DFT results

YInS3 (Ama2) was studied in r2SCAN+rVV10, where its me*[100] equals 0.32 m₀, its effective mass of electrons along the crystallographic c axis equals 0.67 m₀ and its electron effective mass along b equals 8.1 m₀.
V2Co2GaSb (No. 122) was studied in r2SCAN, where its electron effective mass in the ab plane equals 0.53 m₀ and its effective mass of electrons along the crystallographic c axis equals 1.4 m₀.